Formula & Symmetry & Method & Film's extinction coefficient k at 248 nm & Film's refractive index n at 248 nm \\
\hline
BaTa3Nb5O14 & Pmc21 & r²SCAN with the gap of HSE06, with independent particles & 0.66 & 2.70 \\
RbNaIn2Te4 & P4/mcc & r²SCAN+rVV10 with the gap of HSE06, with independent particles & 1.70 & 2.79 \\
KInTe2 & I4/mcm & r²SCAN+rVV10 with the gap of HSE06, with independent particles & 1.47 & 2.94 \\
LiBa2GaP2S & I-4m2 & r²SCAN with the gap of HSE06, with independent particles & 1.77 & 2.91 \\
ReRuOsB6 & Ama2 & r²SCAN, with independent particles & 2.30 & 3.06 \\
Zr10Al9C16 & P63/mmc & r²SCAN, with independent particles & 1.59 & 2.78 \\
Ruddlesden–Popper Sr4Ru3O10 & Cmce & r²SCAN, with independent particles & 0.65 & 2.11 \\
WO3 & R-3c & r²SCAN with the gap of HSE06, with independent particles & 1.51 & 2.43 \\
HfTa2N & Immm & r²SCAN, with independent particles & 2.06 & 2.04 \\
tolovkite (IrSbS) & P213 & r²SCAN+rVV10 with the gap of HSE06, with independent particles & 2.30 & 3.17 \\
monoclinic CuO & C2/c & r²SCAN+U with the gap of HSE06, with independent particles & 0.81 & 2.71 \\
tetragonal perovskite PbTiO3 & - & r²SCAN with the gap of HSE06, with independent particles & 0.83 & 3.17 \\
RbAlTe2 & I4/mcm & r²SCAN+rVV10 with the gap of HSE06, with independent particles & 1.33 & 3.23 \\
PbTiS3 & Pnma & r²SCAN with the gap of HSE06, with independent particles & 2.12 & 2.79 \\
Bi4GeO7Te & Pmc21 & r²SCAN with the gap of HSE06, with independent particles & 1.87 & 2.45 \\
TiSn6O8 & F-43m & r²SCAN with the gap of HSE06, with independent particles & 1.02 & 2.53 \\